Computed values

Crystal; Symmetry; System; experiment; Method; Remark; Result
ordered Hf0.5Zr0.5O2; P21/c; (001) facet, slab thickness = 5.4 Å; -; PBEsol; -; surface energy 1.36 J/m^2
Cd6SeSTe4; P3; -; -; LDA; -; calculated bandgap energy 0.33 eV
hafnium diselenide; P21/c; (001) facet, slab thickness = 6.6 Å; -; PBE; -; ionization potential (IP) 6.08 eV
H4CoO2Cl2; C2/m; Ni dopant on a Co site (Ni_Co), site fraction 1/4; -; r²SCAN; -; "net magnetic moment of the simulation cell (spin only) 11 μB; highest spin magnetic moment among all atomic sites 2.665 μB"
ordered W0.5Mo0.5Si2; Cmmm; (100) facet, slab thickness = 9.1 Å; -; PBE; -; density of states N(E) averaged over approximately EF ± 0.2 eV 0.479 states/eV per atom
MnFe3; Pm-3m; -; -; PBEsol; doubtful; unit-cell parameter a 3.416 Å
Ga2AlB2P5; R3m; (11-20) surface, 7.2 Å film; -; PBE; -; surface energy 0.54 J/m^2
stolzite (lead tungstate); -; -; -; LAK; -; hole effective mass mh* harmonically averaged over directions 1.501 m0
Sc2Al; -; (10-10)-oriented slab, thickness t ≈ 13 Å; -; PBE; -; workfunction 3.78 eV
FeSi-type manganese monosilicide; -; (001) facet, slab thickness = 4.5 Å; -; PBEsol; -; "density of states N(E) averaged over approximately EF ± 0.2 eV 0.656 states/eV per atom; spin polarisation near the Fermi level -19.92 %; highest spin magnetic moment among all atomic sites 2.842 μB"
gamma-gallium selenide; -; free-standing 2D crystal, 1 monolayer; GaSe (phase not stated): electron affinity = 3.35 eV; PBE+D3(BJ); -; electron affinity χ 3.80 eV
Fe4NiPd3B8; Cm; -; -; MACE-MPA-0 (machine-learned potential); -; E_form -0.15 eV/atom